Calculated properties

Crystal; Space group; Theory; Excess enthalpy over a mechanical mixture of R3m Cs3PS3 and R3m Cs3PSe3 [meV/atom]
monoclinic Cs3PSe2S; Cm, no. 8; HSE06; -0.682